The Se(i)⁰ defect in ordered Cd0.6Hg0.4Se (space group Cm, monoclinic) (30-atom cell) was studied in DFT-HSE06, where its maximum host-atom displacement Δr_max equals 1.125 angstrom. Within DFT-r2SCAN, a neutral O vacancy in LiSr2AgO4 (space group P4/mmm) (32-atom cell) is found to have a mean radial displacement of the defect's first coordination shell (positive outward) of -0.001 angstrom and a maximum host-atom displacement Δr_max of 0.161 angstrom. Pd12TeSeS2 (space group Imm2) was studied in DFT-HSE06, where its enthalpy of formation equals -0.4 eV per atom. The V(Ru)⁰ defect (next to 6 Ru, 2 Sb and 6 Ti) in Ti5Ru6Sb (space group Immm, orthorhombic) (24-atom cell, from the pure elements) was studied in MACE-MPA-0 (machine-learned potential), where its defect formation enthalpy ΔHf equals 1.6 eV. The Pb(Si) defect in K2NiF4-type Ca2SiO4 (1 in 5) was studied in DFT-r2SCAN, where its substitutional energy equals 8.5 eV. Within DFT-HSE06, the Mn(V) defect in NbVP (space group P31m, trigonal) (1 in 9) is found to have a substitutional energy of 2.1 eV. the (110) Sc2NbZn surface (space group P4/mmm, tetragonal) (6.5 Å film) was studied in DFT-r2SCAN, where its mean distance to the closest neighbouring atom equals 2.781 angstrom, its distance between the top and bottom atomic planes of the slab equals 4.556 angstrom and its closest atom–atom distance equals 2.675 angstrom. The V(Sc)⁰ defect in Sc3Pt2Sn3 (space group P31m, trigonal) (24-atom cell) was studied in BEEF-vdW, where its DOS within ~0.4 eV of EF equals 0.484 states/eV per atom.